Formula, Case, Functional, Remark, Result
amorphous In-Ga-Zn oxide (In:Ga:Zn = 2:1:2), O atom (of those within 4 Å) whose 1s level changes most at an O vacancy (charge 0), r2SCAN ΔSCF, not checked against measurements; a learned potential made the glass; some sites may ionize in a larger cell; some sites include a lasting rearrangement of the glass, "mean O 1s binding energy of 27 sites minus that of all O atoms in the defect-free film 0.00 eV; O 1s binding energy minus its mean over O atoms in the defect-free film, lowest of 27 sites -0.49 eV; XPS binding-energy shift of O 1s from the oxygen average in the defect-free film (highest value among 27 sites) 0.49 eV; O 1s ΔBE spread (1σ over 27 sites) 0.26 eV; mean O 1s core-level binding-energy shift over the 5 sites bonded to 2 In, 1 Ga and 1 Zn (relative to the O mean in the defect-free film) 0.05 eV"
amorphous SiO2 between Mo(110) electrodes with 1.8 more O per nm², O atom (bonded to 2 Mo at 1.97 to 2.08 Å and 1 La at 2.21 Å; bonded to the added La; 1.3 Å outside the electrode's outer plane) at La on Mo's site (1.6 Å into the amorphous SiO2 from the electrode's outer plane) in a stack, r2SCAN ΔSCF, "atoms' shifts narrowly missed their lab check; one small model of the interface; the stack has a lower, rebuilt form; includes a wider rearrangement of the stack; atoms move off their sites", O 1s core-level shift (CLS) referenced to the same atom in the defect-free cell -0.13 eV
a-In-Zn-O (cation ratio In:Zn = 2:1), "random atom, defect-free", r2SCAN ΔSCF, not checked against measurements; a learned potential made the glass, "O 1s XPS binding-energy shift from the element's average in the defect-free film (mean over the 10 sites 3-fold coordinated by In) -0.14 eV; ΔE_B(O 1s) averaged over the 26 sites with a first coordination shell of 3 In and 1 Zn, measured from the mean O value in the film without defects 0.01 eV; O 1s XPS binding-energy shift from the element's average in the defect-free film (mean over the 9 sites 4-fold coordinated by In) 0.16 eV; ΔE_B(O 1s) averaged over the 4 sites with a first coordination shell of 1 In and 3 Zn, measured from the mean O value in the film without defects 0.09 eV; mean Zn 2p binding energy of 16 sites minus that of all Zn atoms in the defect-free film -0.05 eV; Zn 2p binding energy minus its mean over Zn atoms in the defect-free film, lowest of 16 sites -0.55 eV"
hydroxyl-terminated wurtzite ZnO(0001) with bridging OH at a surface density of 5.6 nm⁻², "O atom (in ClHOSn; bonded to H and Sn, and to Zn of the surface; donating an H bond to O) of the adsorbed product of the step O-SnCl3* + H2O → O-SnCl2(OH)* + HCl (earlier: SnCl4 binds at O-H and loses Cl as HCl), coverage 0.92 per nm²", PBEsol ΔSCF on r2SCAN+rVV10 geometries, not checked against measurements; the slab has an unscreened polarization field; the product may have lower forms, XPS chemical shift of O 1s vs. O bonded to 2 H in H₂O(g) -5.44 eV
a-In–Ga–Zn–O with cation ratio In:Ga:Zn = 1:4:1, "O atom (of a hydroxyl; neighbours Ga at 1.92 Å (which has 5 O), Ga at 1.92 Å (5 O); H at 0.973 Å; 0.97 Å from the defect) at an O vacancy holding two H (charge +2; as one H on metal and a hydroxyl; the missing O was bonded to 2 Ga and 1 Zn; nearest metals Ga at 1.8 Å, Ga at 1.9 Å, Zn at 2.6 Å, Ga at 2.9 Å and Ga at 3.7 Å)", r2SCAN ΔSCF, "a learned potential made the glass; without the cell's charged background, about 0.2 eV higher per unit of positive charge", O 1s XPS binding energy shift vs. the mean over O atoms in the defect-free film 1.71 eV
amorphous In2O3, "O atom (of a hydroxyl; neighbours In at 2.17 Å (which has 4 O), In at 2.19 Å (6 O); H at 0.975 Å; 0.97 Å from the defect) at interstitial H (charge -1; as a hydroxyl; nearest metals In at 2.5 Å, In at 2.6 Å, In at 2.7 Å, In at 2.9 Å and In at 3.0 Å)", HSE06 ΔSCF on r2SCAN geometries, "a learned potential made the glass; it may ionize in a larger cell; metals trap two of the electrons, and in HSE06 such forms are almost never as stable as charge +1; without the cell's charged background, about 0.2 eV higher per unit of positive charge", O 1s XPS binding energy shift vs. the mean over O atoms in the defect-free film 1.36 eV
alpha-Al₂O₃, "nearest-neighbor Hf(Al)–V(Al) pair, charge -2, atom: O with 3 Al at 1.75 to 1.84 Å, 2.1 Å from the defect", PBEsol ΔSCF on r2SCAN geometries, such values missed their lab check, O 1s core-level shift (CLS) referenced to the ideal bulk crystal -1.65 eV
bare monoclinic ZrO2(001), "O atom (in C5H7O2; bonded to C, and to 2 Zr of the surface) of reacted acetylacetone (enol) (split into C5H7O2 (on Zr) and H (on O)), coverage 0.93 per nm²", r2SCAN ΔSCF on r2SCAN+rVV10 geometries, "not checked against measurements; the surface is metastable, as it has a lower form; other products may be lower", core-level shift (CLS) of O 1s with respect to O bound to C in the free acetylacetone molecule 0.73 eV; initial-state part of the O 1s shift (relative to O bonded to C in gaseous Hacac) 2.19 eV; ΔBE_fs(O 1s) relative to O bonded to C in gas-phase Hacac -1.46 eV
"MIM structure with a monoclinic HfO₂(010) dielectric, TiN(001) electrodes and 7.5 × 10¹⁴ cm⁻² of excess O", O atom (bonded to 1 Al at 1.83 Å and 2 Hf at 2.02 to 2.19 Å; bonded to the added Al; 1.9 Å into the monoclinic HfO2(010) from the electrode's outer plane) at Al on Ti's site (in the electrode's outer plane) in a stack, r2SCAN ΔSCF, atoms' shifts narrowly missed their lab check; one small model of the interface; the shift's zero is unsure by a few tenths of an eV, "BE(O 1s) − mean BE(O 1s in defect-free monoclinic HfO₂(010), 3–5.5 Å from the metal) -0.49 eV"
"HfO₂ (monoclinic, (001) orientation) on SiO₂ (amorphous)", "O atom (bonded to 1 H at 0.96 Å, 1 Si at 1.67 Å and 1 Hf at 2.43 Å; bonded to the added H; 1.0 Å into the amorphous SiO2 from the interface) at interstitial H (charge +1; 1.3 Å into the amorphous SiO2 from the interface) in a stack", r2SCAN ΔSCF on HSE06 geometries, atoms' shifts narrowly missed their lab check; one small model of the interface; includes this model's interface dipole, O 1s core-level shift relative to the mean binding energy inside the defect-free monoclinic HfO₂ 3.53 eV
all-amorphous Al₂O₃-on-In₃GaZn₂O₈ stack, "O atom (bonded to 1 Ti at 1.74 Å, 1 Al at 1.97 Å and 1 In at 2.44 Å; bonded to the added Ti; 0.7 Å into the amorphous In3GaZn2O8 from the interface) at Ti on In's site with added H (charge +2; 1.9 Å into the amorphous In3GaZn2O8 from the interface) in a stack", HSE06 ΔSCF, atoms' shifts narrowly missed their lab check; one small model of the interface, E_B − ⟨E_B⟩ for O 1s (average taken inside the amorphous In₃GaZn₂O₈ without the defect) 0.61 eV
a-In-Zn-O (cation ratio In:Zn = 1:1), "O atom (neighbours Zn at 1.91 Å (which has 4 O), Zn at 2.00 Å (4 O), Zn at 2.01 Å (4 O), In at 2.13 Å (4 O); 2.89 Å from the defect) at an O vacancy (charge 0; the missing O was bonded to 1 In and 2 Zn; nearest metals Zn at 1.4 Å, Zn at 1.7 Å, In at 1.9 Å, Zn at 3.4 Å and Zn at 3.5 Å)", LAK ΔSCF on r2SCAN geometries, not checked against measurements; a learned potential made the glass, O 1s XPS binding energy shift vs. the mean over O atoms in the defect-free film 0.04 eV
Al2O3 on Al0.25Ga0.75N(0001), O atom (bonded to 3 Al at 1.78 to 1.90 Å; 2.3 Å from the defect's centre; 3.3 Å into the amorphous Al2O3 from the interface at the N face (000-1) of Al0.25Ga0.75N) at an O vacancy (charge 0; 1.7 Å into the amorphous Al2O3 from the interface at the N face (000-1) of Al0.25Ga0.75N) in a stack, HSE06 ΔSCF, atoms' shifts narrowly missed their lab check; one small model of the interface; the glass has partly ordered; atoms move off their sites; a bond of the stack has broken, O 1s core-level shift (CLS) referenced to the same atom in the defect-free cell 0.55 eV
amorphous In-Ga oxide (In:Ga = 3:1), "O atom (neighbours Ga at 1.93 Å (which has 5 O), In at 2.12 Å (6 O), In at 2.16 Å (6 O), In at 2.33 Å (5 O); 2.7 Å from the defect) at an O vacancy holding one H (charge +1; as H on metal; the missing O was bonded to 3 In and 1 Ga; nearest metals In at 2.1 Å, Ga at 2.2 Å, In at 2.2 Å, In at 2.5 Å and In at 3.4 Å)", LAK ΔSCF on r2SCAN geometries, "not checked against measurements; a learned potential made the glass; without the cell's charged background, about 0.2 eV higher per unit of positive charge", O 1s XPS binding energy shift vs. the mean over O atoms in the defect-free film 0.25 eV
a-In-Ga-O (cation ratio In:Ga = 1:5), "O atom (of a hydroxyl; neighbours Ga at 1.91 Å (which has 6 O), Ga at 2.13 Å (4 O), Ga at 2.18 Å (5 O); H at 0.978 Å; 0.98 Å from the defect) at interstitial H (charge -1; as a hydroxyl; nearest metals Ga at 2.2 Å, Ga at 2.3 Å, Ga at 2.3 Å, Ga at 2.6 Å and Ga at 2.7 Å)", HSE06 ΔSCF on r2SCAN geometries, "a learned potential made the glass; metals trap two of the electrons, and in HSE06 such forms are almost never as stable as charge +1; includes a lasting rearrangement of the glass; without the cell's charged background, about 0.2 eV higher per unit of positive charge", O 1s XPS binding energy shift vs. the mean over O atoms in the defect-free film 0.31 eV
clean Si(111)-(2×2) adatom–rest-atom surface, "O atom (bonded to H and C) of intact adsorbed acetic acid, coverage 0.65 per nm²", r2SCAN ΔSCF on r2SCAN+rVV10 geometries, "not checked against measurements; the real surface's full reconstruction is left out; at best metastable, as a reacted form is lower; a bond of the surface opens", "O 1s core-level shift with respect to the O atom bound to H and C in gaseous AcOH -2.45 eV; O 1s CLS, initial-state component, relative to O bonded to H and C in AcOH(g) -0.21 eV; O 1s CLS final-state component relative to gas-phase AcOH O bound to H and C -2.24 eV"
amorphous Ga2O3, "O atom (neighbours Ga at 1.83 Å (which has 4 O), Ga at 1.86 Å (4 O), Ga at 1.96 Å (6 O); 3.93 Å from the defect) at an O vacancy with one H 2.4 Å away (charge -1; as H on metal; the missing O was bonded to 4 Ga; the metals nearest to the vacant site are Ga at 1.2 Å, Ga at 1.5 Å, Ga at 3.2 Å, Ga at 3.4 Å and Ga at 3.4 Å)", r2SCAN ΔSCF, "not checked against measurements; a learned potential made the glass; metals trap two of the electrons; without the cell's charged background, about 0.2 eV higher per unit of positive charge", O 1s XPS binding energy shift vs. the mean over O atoms in the defect-free film -0.55 eV
amorphous In-Ga-Zn oxide (In:Ga:Zn = 3:2:1), "O atom (neighbours Ga at 1.82 Å (which has 4 O), Ga at 1.88 Å (5 O), In at 2.10 Å (6 O); 3.42 Å from the defect) at an O vacancy holding two H (charge 0; as two H on metals; the missing O was bonded to 3 In and 1 Ga; nearest metals In at 2.1 Å, Ga at 2.2 Å, In at 2.4 Å, In at 2.4 Å and Ga at 3.7 Å)", r2SCAN ΔSCF, not checked against measurements; a learned potential made the glass, O 1s XPS binding energy shift vs. the mean over O atoms in the defect-free film -0.87 eV
amorphous SiO2 on amorphous InGaZnO4, O atom (bonded to 3 Si at 1.76 to 1.81 Å; 4.7 Å from the defect's centre; 5.7 Å into the amorphous SiO2 from the other interface) at an O vacancy (charge +2; 3.0 Å into the amorphous SiO2 from the interface) in a stack, r2SCAN ΔSCF on HSE06 geometries, atoms' shifts narrowly missed their lab check; one small model of the interface; includes a wider rearrangement of the stack; atoms move off their sites; not converged with the cell's size, O 1s core-level shift (CLS) referenced to the same atom in the defect-free cell 3.02 eV
m-HfO₂, "nearest-neighbor C(O)–La(Hf) pair, charge +3, on the O site with 3 Hf at 2.04 to 2.14 Å, atom: O with 2 Hf at 1.96 to 2.11 Å and 1 La at 2.39 Å, 2.4 Å from the defect", HSE06 ΔSCF on r2SCAN geometries, such values missed their lab check, O 1s binding energy shift with respect to the corresponding site in the pristine bulk 0.57 eV; O 1s BE shift referenced to the mean over O sites in the pristine host 0.31 eV
"MIM structure with a monoclinic ZrO₂(010) dielectric, TiN(001) electrodes and 5.5 × 10¹⁴ cm⁻² of excess O", added O atom (bonded to 3 Zr at 2.08 to 2.10 Å; 4.3 Å into the monoclinic ZrO2(010) from the electrode's outer plane) at interstitial O (4.3 Å into the monoclinic ZrO2(010) from the electrode's outer plane) in a stack, PBEsol ΔSCF on r2SCAN geometries, atoms' shifts narrowly missed their lab check; one small model of the interface; includes a wider rearrangement of the stack; the shift's zero is unsure by a few tenths of an eV, "BE(O 1s) − mean BE(O 1s in defect-free monoclinic ZrO₂(010), 3–5.5 Å from the metal) -0.06 eV; initial-state part of the O 1s XPS chemical shift, measured from the mean line position 3–5.5 Å away from the metal in (010)-oriented monoclinic ZrO₂ with the defect absent -0.11 eV; O 1s ΔBE, final-state part (ref. mean line 3–5.5 Å from the metal in defect-free m-ZrO₂(010)) 0.05 eV"
a-Ga-Zn-O (cation ratio Ga:Zn = 1:1), "O atom (of a hydroxyl; neighbours Ga at 1.83 Å (which has 4 O), Ga at 2.04 Å (5 O); H at 0.968 Å; 0.97 Å from the defect) at an O vacancy holding two H (charge +2; as one H on metal and a hydroxyl; the missing O was bonded to 2 Ga and 1 Zn; nearest metals Ga at 1.7 Å, Ga at 1.9 Å, Zn at 2.3 Å, Zn at 2.7 Å and Ga at 3.4 Å)", HSE06 ΔSCF on r2SCAN geometries, "a learned potential made the glass; without the cell's charged background, about 0.2 eV higher per unit of positive charge", O 1s XPS binding energy shift vs. the mean over O atoms in the defect-free film 1.98 eV
amorphous SiO2 on β-Ga2O3(001), O atom (bonded to 3 Ga at 1.82 to 1.95 Å; 5.1 Å into the β-Ga2O3 from the interface) in a stack, r2SCAN ΔSCF on HSE06 geometries, atoms' shifts narrowly missed their lab check; one small model of the interface, O 1s binding energy shift with respect to the average peak position within the β-Ga₂O₃ -0.38 eV
clean NiSi(010) surface (indexed in Pnma with b as the shortest axis), "O atom (bonded to C and Ti) of intact adsorbed Ti(OMe)4, coverage 0.89 per nm²", PBEsol ΔSCF on r2SCAN+rVV10 geometries, "not checked against measurements; the thin slab distorts; the surface is metastable, as it has a lower form; partly dissociated, with a bond stretched by over 18%", "core-level O 1s binding-energy shift (relative to O bonded to C and Ti in gaseous Ti(OMe)4, after adding the adsorbate-free surface's work function) -0.29 eV"